At the TASK level, In_Al point defect close to the interface of amorphous Al2O3 on amorphous In3GaZn2O8 (interface 2, depth 1.1 Å into a-Al2O3, 4 oxygen neighbors) (remark: one site in one model; shallow levels aren't counted) shows a charge state stable throughout the band gap of amorphous In3GaZn2O8 of 0.00 e.

According to DFT-HSE06, interstitial In near the a-HfO2/a-In3GaZn2O8 interface (position 0.7 Å into a-In3GaZn2O8 from interface 1, 5 O nearest neighbours at charge +3, 1 Hf + 3 O + 1 Zn nearest neighbours at charge +1) (remark: one site in one model; shallow levels aren't counted) has a charge state stable throughout the band gap of amorphous In3GaZn2O8 of 3 e.